First-principles data

1. amorphous In$_{2}$O$_{3}$, In atom (bonded to 6 O; 2.74 Å from the defect) at two interstitial H from a split H2 (charge 0; as one H on metal and a hydroxyl; the metals nearest to either H are In at 1.7 Å, In at 2.7 Å, In at 2.8 Å, In at 2.9 Å and In at 3.2 Å): r2SCAN (remark: such values missed their lab check, which had only other elements; a learned potential made the glass; includes a lasting rearrangement of the glass) ¹¹⁵In NMR quadrupolar coupling parameter C_Q 239 MHz, EFG asymmetry parameter η 0.26
2. ZrSiO4 (space group I41/amd), Al on Si's site next to Y on Zr's site, charge -1, spin 1/2, about Cs symmetry, nucleus: O with 1 Si at 1.63 Å and 2 Zr at 2.13 to 2.31 Å, 2.74 Å from the atom with the most spin, mean of 2 alike: HSE06 ¹⁷O isotropic hyperfine coupling constant -6.58 MHz, A$_{dip}$(¹⁷O) (A∥ = A$_{iso}$ + 2A_dip) -6.08 MHz, ¹⁷O quadrupole coupling constant 2.90 MHz, EFG asymmetry parameter η 0.87, Voronoi spin population of the atom 0.032 electrons, N$_{s}$↑ − N$_{s}$↓ in the atom's PAW sphere 0.001 electrons